DFT results

CrCoCu (No. 44); DFT (LDA) (remark: doubtful: it includes the strain energy of another functional's geometry); E_form 0.14 eV per atom
Sn2PtS2Se4 (No. 8), 2D slab, thickness 1 layer; PET-OMAD-S+D3(BJ) (machine-learned potential); E_form -0.29 eV per atom
Hf2TaSi9C12 (No. 157); PET-OMat-S (machine-learned potential); E_form -0.10 eV per atom
Pb5SSe2Te2 (No. 160); PET-MAD-S 1.6 (machine-learned potential); E_form -0.61 eV per atom
AuInSb (No. 38); DFT-PBEsol; E_form -0.10 eV per atom
Li2GeO3 (No. 36); DFT-PBEsol; E_form -2.05 eV per atom
YAlO3 (No. 155); MACE-MPA-0 (machine-learned potential); E_form -3.24 eV per atom [experimental value: YAlO3 (perovskite, Pnma): formation enthalpy = -1813.4 kJ/mol (298 K)]
BaSrZn2O2S2 (Amm2); r2SCAN+D3(BJ); E_form -2.10 eV per atom
HfZrCSi (No. 26); DFT-PBE (remark: doubtful: it includes the strain energy of another functional's geometry); E_form -0.44 eV per atom
CdCl2-type MgCl2; PBE+D3; E_form -1.98 eV per atom [experimental value: formation enthalpy = -641.32 kJ/mol (298.15 K)]
Li4Na3AgS4 (No. 215); SevenNet-0 (machine-learned potential); E_form -1.02 eV per atom
In3GaS6 (No. 146); DFT-r2SCAN (remark: doubtful: it includes the strain energy of another functional's geometry); E_form -0.73 eV per atom